First-principles data

Compound, Case, Method, Remark, Reactive adsorption energy relative to the gas-phase molecule (negative = exothermic) [eV]
AlMe3 adsorbed on amorphous SiO2 with 4.1 Si-CH3 per nm², "coverage 0.69 per nm², reacted: split into AlC2H6 (on O) and CH3 (on Si), 1 Al-C bond opened", ωB97M-V//r2SCAN+rVV10, "not checked against measurements; one small patch, and a learned potential made the glass; counts from the monomer, though the vapour can be largely dimers; other products may be lower", -2.06
"2,2,6,6-tetramethyl-3,5-heptanedione (enol) adsorbed on Si(100)-(2×1), with one H on each dimer atom", "coverage 0.42 per nm², reacted: C11H21O2 (with H from the surface, on Si)", rev-vdW-DF2//r2SCAN+rVV10, not checked against measurements; other products may be lower, -1.19
HBr on TiN(111) with θ(O) = 1 ML in the next N lattice positions and θ(H) = 1/3 ML on top of the O, "coverage 1.08 per nm², reacted: split into Br (unbound) and H (on O), 1 Br-H bond opened", vdW-DF2, not checked against measurements; an idealized termination; other products may be lower, -0.41
GaCl3/(2×2)-O/Ir(111) with a quarter monolayer of fcc-site O, "coverage 0.98 per nm², reacted: split into GaCl2 (on Ir) and Cl (on Ir), 1 Ga-Cl bond opened", vdW-DF2, "not checked against measurements; counts from the monomer, though the vapour can be largely dimers; other products may be lower", -1.31
SiMe2Cl2 adsorbed on amorphous Al2O3 with 7.2 OH per nm², "coverage 0.90 per nm², reacted: split into SiC2H6Cl (on O) and Cl (unbound), 1 Si-Cl bond opened", ωB97M-V//r2SCAN+rVV10, "not checked against measurements; one small patch, and a learned potential made the glass; the surface is metastable, as it has a lower form; other products may be lower", -1.50
"AlMe3 adsorbed on GaAs(110), with one OH on each top Ga and one H on each top As", "coverage 0.74 per nm², reacted: split into AlC2H7O (with OH from the surface, unbound) and CH3 (on Ga), 1 Al-C bond opened", rev-vdW-DF2//r2SCAN+rVV10, "not checked against measurements; counts from the monomer, though the vapour can be largely dimers; the surface is metastable, as it has a lower form; other products may be lower", -2.03
F2 adsorbate on non-crystalline HfO2 with an areal density of 6.7 OH groups per nm², "coverage 0.84 per nm², reacted: split into 2 × F (on Hf), 1 F-F bond opened", r2SCAN+rVV10, "not checked against measurements; one small patch, and a learned potential made the glass", -4.01
"NF3 adsorbed on Si0.5Ge0.5(100)-(2×1), with one Cl on each dimer atom", "coverage 0.82 per nm², reacted: split into NF (on Ge and Si), F (on Si) and F (on Ge), 2 F-N bonds opened", rev-vdW-DF2//r2SCAN+rVV10, not checked against measurements; one random arrangement of the alloy; other products may be lower, -4.65
"InMe3 adsorbed on fluorinated anatase TiO2(101), with 5.2 terminal F and 5.2 bridging F per nm²", "coverage 0.86 per nm², reacted: split into InCH3 (on F and O) and C2H6 (unbound), 2 In-C bonds opened and 1 C-C bond formed", RPBE-D3//r2SCAN+rVV10, "not checked against measurements; electrons probably enter the slab's conduction band, so it's sensitive to the cell and method; other products may be lower", -2.29
SiH3(NiPr2) adsorbate on a clean amorphous InGaZnO4 substrate, "coverage 0.86 per nm², reacted: split into SiC6H16N (on Ga and O) and H (on Zn), 1 Si-H bond opened", r2SCAN+rVV10, "not checked against measurements; one small patch, and a learned potential made the glass; other products may be lower", -3.06
COS adsorbed on the clean Cu(111) surface, "coverage 1.14 per nm², reacted: split into CO (on Cu) and S (on Cu), 1 S-C bond opened", vdW-DF2, the same calculation in r2SCAN+rVV10 missed its lab check; other products may be lower, -0.96
"RuO4 on θ = 0.25 ML O (hcp hollows, 2×2) on Ru(0001)", "coverage 0.99 per nm², reacted: split into RuO2 (on Ru) and 2 × O (on Ru), 2 Ru-O bonds opened", rev-vdW-DF2, not checked against measurements; other products may be lower, -4.15
fluorinated wz-ZnO(10-10) (11.9 F/nm²) with adsorbed AlCl3, "coverage 0.75 per nm², reacted: split into AlCl2 (on F and O) and Cl (on Zn), 1 Al-Cl bond opened", rev-vdW-DF2//r2SCAN+rVV10, "not checked against measurements; counts from the monomer, though the vapour can be largely dimers; the surface is metastable, as it has a lower form; other products may be lower", -2.31
"H2O on Cl- and NH-terminated β-Si3N4(0001) (6.0 and 6.0 per nm², respectively)", "coverage 0.67 per nm², reacted: split into OH (on Si) and HCl (with Cl from the surface, unbound), 1 O-H bond opened", ωB97M-V//r2SCAN+rVV10, not checked against measurements; other products may be lower, -0.47
AlEt3 adsorbed on bare rutile SnO2(110), "coverage 0.78 per nm², reacted: split into AlC2H5 (on O) and C4H10 (unbound), 2 Al-C bonds opened and 1 C-C bond formed", RPBE-D3//r2SCAN+rVV10, "not checked against measurements; electrons probably enter the slab's conduction band, so it's sensitive to the cell and method; depends on the slab's thickness; counts from the monomer, though the vapour can be largely dimers; other products may be lower", -4.54
"SiH2Cl2/θ-TaN(0001), bare Ta termination", "coverage 1.12 per nm², reacted: split into SiH2 (on Ta) and 2 × Cl (on Ta), 2 Si-Cl bonds opened", r2SCAN+rVV10, "this method missed its lab check; the surface is metastable, as it has a lower form; other products may be lower", -6.48